Within GGA-PBEsol, Ga/Y co-substituted AlN in the layered hexagonal phase, kept flat, with cation-site fractions of 4.17% and 4.17%, respectively (fully relaxed Al₄₄Ga₂Y₂N₄₈ supercell, one special quasi-random structure) (remark: not checked against measurements) is found to have a lattice constant a of 3.333 Å and a lattice constant c of 4.208 Å. Within LDA, B/La co-substituted AlN in the layered hexagonal phase, kept flat, with cation-site fractions of 8.33% and 8.33%, respectively (fully relaxed Al₄₀B₄La₄N₄₈ supercell, one special quasi-random structure) (remark: not checked against measurements) is found to have a lattice constant a of 3.350 Å and a lattice constant c of 4.231 Å. layered hexagonal ZnO with Ce donors on 2.08% of the cation sublattice and compensating metal-site vacancies on 2.08% of it, flat layers imposed (fully relaxed Zn₄₆CeO₄₈ supercell, one special quasi-random structure) was studied in r²SCAN (remark: not checked against measurements), where its lattice constant a equals 3.428 Å and its lattice constant c equals 4.502 Å. Mg/Hf co-substituted AlN in the layered hexagonal phase, kept flat, with cation-site fractions of 16.7% and 16.7%, respectively (ε_xx = ε_yy = -2% referred to the wurtzite phase's (0001) plane, one SQS realization, Al₃₂Mg₈Hf₈N₄₈) was studied in r²SCAN (remark: not checked against measurements), where its lattice constant a equals 3.175 Å and its lattice constant c equals 4.656 Å. SrZrO₃ (perovskite, 8 f.u. cell, 1 Zn in place of Sr) (σ = 0, SG Pm, a_pc ≤ b_pc ≤ c_pc) was studied in GGA-PBEsol (remark: not checked against measurements), where its lattice constant a equals 4.067 Å, its lattice constant b equals 4.076 Å, its lattice constant c equals 4.084 Å, its volume per formula unit equals 67.68 Å³, its mean bond angle at the anions that join octahedra equals 152.6 degrees and its largest deviation of a cell angle from 90° equals 1.2 degrees. polar orthorhombic (Pca21) Hf0.5Zr0.5O2 with Ba on 6.25% of the cation sites and compensating vacancies on 3.12% of the O sites ((001) film at 0% biaxial strain, one quasi-random Hf15Zr15Ba2O62 cell) was studied in r²SCAN (remark: not checked against measurements), where its lattice constant a equals 5.313 Å, its lattice constant b equals 5.051 Å and its lattice constant c equals 5.138 Å. Within LDA, (Mg, Ta) co-doped BaZrO₃ perovskite (1 Mg and 2 Ta on Zr sites per 8 f.u.) (most favorable arrangement found, cell and ions relaxed, space group P4/m, referred to pseudo-cubic axes a ≤ b ≤ c) (remark: not checked against measurements) is found to have a lattice constant a of 4.106 Å, a lattice constant b of 4.106 Å, a lattice constant c of 4.112 Å, a volume per formula unit of 69.33 Å³ and a mean bond angle at the anions that join octahedra of 174.3 degrees. Within LDA, layered hexagonal (held flat) GaN with Dy on 4.17% of the cation sites (stress-free, one quasi-random Ga46Dy2N48 cell) (remark: not checked against measurements) is found to have a lattice constant a of 3.310 Å and a lattice constant c of 4.668 Å. Within LDA, Li+Hf co-substituted rocksalt GaN (cation-site fractions: 2.08% Li, 4.17% Hf) (fully relaxed Ga₄₅Hf₂LiN₄₈ supercell, one special quasi-random structure) (remark: not checked against measurements) is found to have a lattice constant a of 4.203 Å. europium-doped HfO₂ in the polar Pca2_1 phase, Eu on 18.8% of cation sites with compensating V_O on 4.69% of O sites (fully relaxed Hf₂₆Eu₆O₆₁ supercell, one special quasi-random structure) was studied in r²SCAN+rVV10 (remark: not checked against measurements; the polar phase is strongly distorted; a more distorted form of the stress-free polar phase is lower), where its lattice constant a equals 5.233 Å, its lattice constant b equals 5.128 Å and its lattice constant c equals 5.154 Å. S-substituted zinc blende ZnO (2.08% of anion sites) (no external stress, supercell composition Zn₄₈O₄₇S) was studied in GGA-PBEsol (remark: not checked against measurements), where its lattice constant a equals 4.563 Å. Li+Ta co-substituted rocksalt GaN (cation-site fractions: 4.17% Li, 4.17% Ta) (fully relaxed Ga₄₄Li₂Ta₂N₄₈ supercell, one special quasi-random structure) was studied in r²SCAN+rVV10 (remark: not checked against measurements), where its lattice constant a equals 4.226 Å. Within r²SCAN+rVV10, zinc-blende-type ZnO alloyed with Na and Al at cation fractions of 8.33% and 8.33%, respectively (fully relaxed Zn₄₀Na₄Al₄O₄₈ supercell, one special quasi-random structure) (remark: not checked against measurements) is found to have a lattice constant a of 4.548 Å. wurtzite ZnO doped with Zr (2.08% of cation sites), charge-compensated by cation vacancies (2.08% of cation sites) (fully relaxed Zn₄₆ZrO₄₈ supercell, one special quasi-random structure) was studied in HSE (remark: not checked against measurements), where its lattice constant a equals 3.270 Å and its lattice constant c equals 5.165 Å. Sr/Ti co-substituted GaN in the layered hexagonal phase, kept flat, with cation-site fractions of 25% and 25%, respectively (fully relaxed Ga₂₄Sr₁₂Ti₁₂N₄₈ supercell, one special quasi-random structure) was studied in GGA-PBEsol (remark: not checked against measurements), where its lattice constant a equals 3.574 Å and its lattice constant c equals 4.798 Å. Sc/V co-substituted rutile TiO₂ (1 Sc and 1 V per 16 f.u., each replacing one Ti) (lowest-energy configuration in the search, zero-stress geometry, symmetry Cm, a ≤ b along the parent rutile axes) was studied in r²SCAN+rVV10 (remark: not checked against measurements), where its lattice constant a equals 4.596 Å, its lattice constant b equals 4.596 Å, its lattice constant c equals 2.960 Å, its volume per formula unit equals 31.26 Å³ and its largest deviation of a cell angle from 90° equals 0.2 degrees. Ca+Sn co-substituted rocksalt AlN (cation-site fractions: 12.5% Ca, 12.5% Sn) (fully relaxed Al₃₆Ca₆Sn₆N₄₈ supercell, one special quasi-random structure) was studied in r²SCAN+rVV10 (remark: not checked against measurements), where its lattice constant a equals 4.237 Å. Within GGA-PBEsol, layered hexagonal (held flat) AlN with Zr on 6.25% of the cation sites and compensating vacancies on 2.08% of the cation sites (clamped to the wurtzite phase's (0001) plane at +2% biaxial strain, one quasi-random Al44Zr3N48 cell) (remark: not checked against measurements) is found to have a lattice constant a of 3.221 Å and a lattice constant c of 4.333 Å. Gd–Si co-doped polar o-phase Hf₀.₅Zr₀.₅O₂ (Pca2_1) with Gd on 12.5% and Si on 6.25% of cation sites, compensated by vacancies on 3.12% of O sites (fully relaxed Hf₁₃Zr₁₃Gd₄Si₂O₆₂ supercell, one special quasi-random structure) was studied in HSE (remark: not checked against measurements; the polar phase is strongly distorted; a more distorted form of the stress-free polar phase is lower), where its lattice constant a equals 5.265 Å, its lattice constant b equals 5.094 Å and its lattice constant c equals 5.124 Å. Within LDA, anion-doped polar o-HfO₂ with 1.56% of the anion sites occupied by C and 1.56% of the O sites vacant as charge compensation (no external stress, supercell composition Hf₃₂CO₆₂) (remark: not checked against measurements) is found to have a lattice constant a of 5.160 Å, a lattice constant b of 4.998 Å and a lattice constant c of 5.019 Å. Within GGA-PBEsol, 16-formula-unit rock-salt MgO supercell with 4 Y_Mg and 2 V_Mg (lowest-energy configuration found, zero stress, space group C2, pseudocubic axes with a ≤ b ≤ c) (remark: not checked against measurements) is found to have a lattice constant a of 4.295 Å, a lattice constant b of 4.467 Å, a lattice constant c of 4.467 Å, a volume per formula unit of 21.42 Å³ and a largest deviation of a cell angle from 90° of 1.2 degrees. perovskite BaZrO3 with 1 C for Zr in 8 formula units (stress-free, space group Cm, pseudocubic axes a ≤ b ≤ c) was studied in LDA (remark: not checked against measurements), where its lattice constant a equals 4.134 Å, its lattice constant b equals 4.146 Å, its lattice constant c equals 4.146 Å, its volume per formula unit equals 71.03 Å³, its mean bond angle at the anions that join octahedra equals 166.4 degrees and its largest deviation of a cell angle from 90° equals 0.7 degrees. Within r²SCAN+rVV10, AlN:Y (8.33 cat%), layered hexagonal structure with the layers fixed flat (ε_xx = ε_yy = -3% referred to the wurtzite phase's (0001) plane, one SQS realization, Al₄₄Y₄N₄₈) (remark: not checked against measurements) is found to have a lattice constant a of 3.071 Å and a lattice constant c of 5.580 Å. a SrTiO₃/CaTiO₃ superlattice (perovskite structure, (001) orientation) (1:3 layering, zero stress, Pmc21, pc axes labelled a ≤ b) was studied in GGA-PBEsol (remark: not checked against measurements), where its lattice constant a equals 3.834 Å, its lattice constant b equals 3.834 Å, its lattice constant c equals 3.819 Å, its volume per formula unit equals 56.14 Å³, its mean bond angle at the anions that join octahedra equals 157.0 degrees and its largest deviation of a cell angle from 90° equals 0.7 degrees.